* Ni(CO)4(a) → Ni(CO)3(a) + CO(a), NiSi(111), Ni/Si termination: optB88-vdW//rev-vdW-DF2 (remark: the same calculation in rev-vdW-DF2 missed its lab check) ETS − EIS, with the adsorbed reactant as initial state 0.26 eV, ETS relative to the gas-phase reactant -0.82 eV
* amorphous InGaZnO4 with 6.9 OH groups/nm², C atom (bonded to 3 H and N; C-N 1.47 Å; one of 5 alike) of intact adsorbed ZrCp(NMe2)3, areal coverage of 0.86 per square nanometer: HSE06 ΔSCF on r2SCAN+rVV10 geometries (remark: not checked against measurements; one small patch, and a learned potential made the glass; the surface is metastable, as it has a lower form; at best metastable, as a reacted form is lower) C 1s XPS peak shift on the binding-energy scale, referenced to the C site bonded to 3 H and N in the gas-phase ZrCp(NMe2)3 precursor -0.28 eV
* an O vacancy with added S near the interface of amorphous Al2O3 on amorphous InGaZnO4, 5.1 Å into the amorphous Al2O3 from interface 1: HISS (remark: one site in one model; shallow levels aren't counted; includes a wider rearrangement of the stack) equilibrium charge state for EF = E_VBM of a-InGaZnO4 4 e, stable defect charge for the Fermi level at the bottom of the conduction band of amorphous InGaZnO4 0.00 e
* elementary reaction Ta(NH2)I* + H* → Ta(NH2)* + HI* on ε-TaN(10-11) with N termination: r2SCAN+rVV10//rev-vdW-DF2 (remark: the same calculation in rev-vdW-DF2 missed its lab check; only an estimate, as no saddle converged; the top lies below the separated reactants or products) energy barrier measured from the isolated adsorbed reactants 2.54 eV